Simulation summary

orthorhombic HfZr2Nb2N5 (Immm) (biaxially strained by +3% in the (001) plane) was studied in GGA-PBEsol, where its theoretical band gap equals 0.00 eV. CoIr (P-3m1) was studied in GGA-PBE, where its density of states within about 0.2 eV of the Fermi level equals 0.973 states/eV per atom, its mean Fermi velocity equals 3.846 10⁵ m/s, its spin polarisation near the Fermi level equals 0.46 % and its largest spin moment on one atom equals 1.641 μB. SrVS3 (P63/mmc) was studied in DFT-LDA, where its net moment equals 0.14 μB/atom. monoclinic Sc3YIn2N6 (C2/m) was studied in DFT-LDA, where its energy of formation equals -1.44 eV/atom.